First-principles data

Q: What does r2SCAN+rVV10//rev-vdW-DF2 give for solid Zr(C8H13O3)4 (C8H13O3 has SMILES CC([O-])=CC(=O)OC(C)(C)C) (molecular solid, I41/a, 2 f.u. per primitive cell) (remark: the same calculation in rev-vdW-DF2 missed its lab check on differences between like compounds; melting and decomposition are ignored; a very soft mode may overstate the entropy and pressure)?
A: The common logarithm of the equilibrium vapor pressure in Pa at 200 °C is -0.8 and the common logarithm of the equilibrium vapor pressure in Pa at 250 °C is 1.3.